crystal, space group, system, functional, remark, result
Ta3Ag, Pm-3n, -, r2SCAN meta-GGA, -, density of states within about 0.4 eV of the Fermi level 1.128 states/eV per atom
Ti2Hf3C2N3, #44, "neutral Ti vacancy defect (VTi) (next to 4 C and 2 N), periodic cell with 50 atoms", HSE06 hybrid DFT, -, density of states within about 0.4 eV of the Fermi level 0.199 states/eV per atom
SnPS3, #148, -, rev-vdW-DF2, doubtful, mean electron effective mass 0.38 m_e
GeC7, #8, -, TPSS, -, formation energy 0.70 eV/atom